Zr₃₆OsAu₁₇C₁₈ (P-6m2); DFT-r2SCAN; incompressibility: 156 GPa
NaTi₂N₃ (Cmc2₁); DFT-r2SCAN; V/N: 13.4 Å³ per atom
MoC (Immm); DFT-PBEsol; formation energy per atom: -0.01 eV atom⁻¹; vs expt.: MoC (simple hexagonal, P-6m2): formation enthalpy -0.0435 eV/atom (298 K)
ThZr2N4 (Pnma); the study of doping limits (r2SCAN, against HSE06's band edges); p-type Fermi level limit above Ev: 0.52 eV; n-type Fermi-level limit below EC: -0.34 eV
La2BC (Cmcm); DFT-r2SCAN; calculated density: 5.77 g cm⁻³; decomposition energy ΔEd (compound minus competing phases): 145 meV per atom; atomization energy per atom: 5.68 eV atom⁻¹; total DOS at the Fermi energy: 0.50 per eV per atom
CaCu₃O₄ (Pm-3n); r2SCAN+U+rVV10; site magnetic moment (max.): 0.59 μ_B; spontaneous magnetization: 0.00 T; E(lowest non-FM order) − E(FM): -75 meV per magnetic atom
Hf₆Cd₄Tl₂N₃(001) slab (C2/m); DFT (LDA); workfunction: 4.59 eV
Li₈TlPb₂BiO₁₂ (P2); DFT-r2SCAN (remark: no self-trapped carrier was found); electron self-trapping energy: 0.00 eV
Hf₉ZrInGa₃C₆Sb (P3m1); DFT-r2SCAN; incompressibility: 144 GPa
NaLi₇V₈B₁₈F₂ (P3m1); DFT-r2SCAN; V/N: 9.8 Å³ per atom
NiPt (P-3m1); DFT-r2SCAN; shear modulus: 96 GPa; E: 251 GPa
SnAs₃ (R-3m); DFT-r2SCAN; net magnetization: 0.00 μB/atom